Calculated properties

When hexagonal Nb4NiInC2 in #187 is calculated with r2SCAN, the mean atomic volume is 14.6 A^3/atom. We ran r2SCAN on cubic Co2TiSi in #225 and found that its cobalt site moment is 1.17 μB and its titanium site moment is -0.13 μB. When BaSrAg4 in Immm is calculated with r2SCAN, the formation energy per atom is -0.28 eV/atom. We ran r2SCAN on YZr2Ga9 in P4/mmm and found that its plasma frequency is 5.95 eV, its Fermi-surface rms average of vF is 8.72 ×10⁵ m/s, its figure of merit ρ0λ is 13.1 ×10⁻¹⁶ Ω m², its lowest plasma frequency ωp is 5.93 eV, its maximum plasma frequency is 5.98 eV and its ρλ along the most favorable axis is 12.9 ×10⁻¹⁶ Ω m². We ran r2SCAN+rVV10 on monoclinic KHC2O4 in #14 and found that its effective electron mass at 6° to the [101] direction is 1.3 m_0, its effective electron mass at 22° to the [10−1] direction is 2.1 m_0 and its b-axis electron effective mass is 7.2 m_0. When triclinic C17H14N2O3 in #2 is calculated with r2SCAN+rVV10 shifted to the HSE06 gap, the refractive index for 589 nm light polarised at an angle of 19° to the b-axis is 1.68, the principal index of refraction at λ = 589 nm with vibration direction 19° from c is 1.88 and the n (λ = 589 nm, E at 30° to a) is 2.10. When the 121Sb Mössbauer effect in orthorhombic Ba5Sb2AsO in #36 is calculated with r2SCAN+rVV10, the mean isomer shift δ with respect to InSb is 0.87 mm/s. We ran r2SCAN on rhombohedral Pd4InGa3 in #146 (remark: metallic, and in good metals electrons carry most of the heat) and found that its ratio of bulk modulus to shear modulus is 2.90, its vl is 4.48 km/s, its speed of sound (transverse waves) is 2.18 km/s, its average sound speed v_avg is 2.45 km/s, its characteristic Debye temperature Θ is 292 K and its κL,min is 0.79 W/mK.